DFT results

Formula; Space group; Method; Mean atomic volume [Å^3/atom]
Sc₂AgAuSn₂S₈; Imm2, orthorhombic; MACE-MPA-0+D3(BJ) (machine-learned potential); 21.6